Computed values

When a H-for-O substitution (H_O) (site 2 of 2) in BaSn₂O₃ (C2/c) (1 in 18) is calculated with DFT-r2SCAN (remark: doubtful: a label or description may not fit the structure that was computed), the mean distance from the doped site to its 2 nearest neighbours is 2.264 Å.
When a Cl-for-Se substitution (Cl_Se) in chalcopyrite CuBSe₂ (1 in 16) is calculated with DFT-r2SCAN (remark: doubtful: the cells may differ in a second way, such as a distortion that only some of them made, so their differences needn't come from the stated change), the mean distance from the doped site to its 2 nearest neighbours is 2.176 Å.
We ran DFT-PBEsol on a Br-for-F substitution (Br_F) (6-fold site) in CsNa₂F₃ (Immm) (1 in 15) and found that its mean distance from the doped site to its 2 nearest neighbours is 2.760 Å and its change in volume per atom is 7.569 %.
We ran r²SCAN+D3(BJ) on a Si-for-N substitution (Si_N) in VNCl₄ (P1̄) (1 in 6) (remark: doubtful: a label or description may not fit the structure that was computed) and found that its mean distance from the doped site to its 2 nearest neighbours is 2.063 Å.
When a Cl-for-F substitution (Cl_F) in KCuF₃ (Pm3̄m) (8.33% Cl) is calculated with DFT-r2SCAN, the mean distance from the doped site to its 2 nearest neighbours is 2.219 Å and the change in volume per atom is 5.944 %.
We ran DFT-PBEsol on an As-for-S substitution (As_S) (site 3 of 4) in RbNbS₃ (Cm) (1 in 18) (remark: doubtful: the result may have an error that comes from the set-up or the analysis) and found that its mean distance from the doped site to its 2 nearest neighbours is 2.668 Å.
When O substituting for N in Ba2IrGaN (P4/mmm) (12.5% O) is calculated with DFT-r2SCAN, the mean distance from the doped site to its 2 nearest neighbours is 1.975 Å.
When a Pb-for-Na substitution (Pb_Na) in Cs₃Na₃As₂ (R3̄m) (1 in 12) is calculated with DFT-r2SCAN (remark: doubtful: the cell's symmetry or starting geometry may have kept it from a lower structure), the mean distance from the doped site to its 2 nearest neighbours is 2.934 Å.